Simulation summary

DFT-r2SCAN gives monoclinic KAgZn3S4 in Cm, No. 8 a highest zone-centre vibration of the computed cell of 354.3 cm⁻¹. PBEsol+U gives rhombohedral La2GaFeO6 in R-3, No. 148 (remark: not the ground state) a magnetic moment of 0.50 μB/atom. DFT-PBEsol predicts that monoclinic Rb2GaScO4 in P2/m, No. 10 has a shear modulus (Hill average) of 56.89 GPa, a Young's modulus (Hill average) of 145.2 GPa, a Poisson's ratio (Hill average) of 0.276, a longitudinal speed of sound in a polycrystal of 5.895 km/s and a transverse speed of sound in a polycrystal of 3.278 km/s. DFT-PBEsol predicts that tetragonal LuNi2Si2 in I4/mmm, No. 139 (-2% [100] uniaxial strain) (remark: without LO-TO splitting) has a highest zone-center phonon of 438 cm-1. DFT-r2SCAN predicts that MgZr2Sn in P4/mmm has a density of states within about 0.2 eV of the Fermi level of 0.750 states/eV per atom, a mean Fermi velocity of 4.308 10⁵ m/s, a shear modulus (Hill average) of 49.45 GPa, a Young's modulus (Hill average) of 125.6 GPa, an elastic constant C11 of 129.7 GPa and an elastic constant C12 of 72.08 GPa. DFT-r2SCAN predicts that CoCuPt8 in Cmmm has a formation energy of -0.06 eV/atom. DFT-PBEsol gives orthorhombic Hf3MoN4 in Pmm2, No. 25 (remark: without LO-TO splitting) a highest zone-center phonon of 661 cm-1. DFT-r2SCAN gives tetragonal In2Mg in I4/mcm, No. 140 a lowest optical phonon at the zone centre (negative if imaginary) of 25.86 cm⁻¹. SG4 gives rhombohedral La2SbTe in R-3m, No. 166 a density of states within about 0.2 eV of the Fermi level of 0.445 states/eV per atom, a mean Fermi velocity of 6.077 10⁵ m/s, a Drude plasma energy (mean over directions) of 4.013 eV, a Drude plasma energy (in the basal plane) of 3.961 eV, a Drude plasma energy (along c) of 4.116 eV and a resistivity times mean free path, ρλ (mean over directions) of 20.90 10⁻¹⁶ Ω m². DFT-r2SCAN predicts that triclinic In2PbI5Cl in P1, No. 1 has a mean electronic relative permittivity of 5.029 and a long-wavelength refractive index (mean over directions) of 2.243. WC gives rhombohedral Au (gold) in R-3m, No. 166 (remark: doubtful) a mean Fermi velocity of 12.45 10⁵ m/s. In experiments on Ag2FeSnS4 (phase not stated), the formation enthalpy is -330.18 kJ/mol (298 K, extrapolated from 452-538 K EMF data). DFT-HSE06 predicts that orthorhombic Ag2FeSnS4 in Fmm2, No. 42 has a formation energy of -0.47 eV/atom. r2SCAN+D3(BJ) gives trigonal Bi2STeCl2 in P3m1, No. 156 (ε = +2% along [0001], all other strain components zero) an energy relative to the unstrained cell of 0.790 meV/atom and a uniaxial stress, positive in tension of 0.399 GPa. HSEsol gives cubic Co3NiRu4 in Im-3m, No. 229 (in the unit cell of Co3NiMn4) a density of states within about 0.2 eV of the Fermi level of 0.399 states/eV per atom, a spin polarisation near the Fermi level of -57.47 % and a largest spin moment on one atom of 2.390 μB. DFT-PBEsol predicts that tetragonal Ga2AlBSb4 in P-42m, No. 111 has a bulk modulus of 61 GPa. revPBE0+SOC predicts that tetragonal RbNaCdSnS4 in I-4, No. 82 has a lowest optical phonon at the zone centre (negative if imaginary) of 56.27 cm⁻¹.